Simulation summary

- PuSnBr5 [P21/m, monoclinic]: r2SCAN+rVV10 absolute value of the spin moment μS at the Pu site (SOC included) 4.62 μ_B, total spin magnetization with SOC 4.85 μB per formula unit
- ZrCoIr2 [P4/mmm, tetragonal]: DFT (r2SCAN) absolute value of the spin moment μS at the Co site (SOC included) 1.73 μ_B
- HgNbBr6 [C2/m, monoclinic]: r2SCAN+rVV10 absolute value of the spin moment μS at the Nb site (SOC included) 0.55 μ_B
- Ba2EuPuO6 [P21/c, monoclinic]: DFT (r2SCAN) absolute value of the spin moment μS at the Eu site (SOC included) 5.93 μ_B, absolute value of the spin moment μS at the Pu site (SOC included) 2.53 μ_B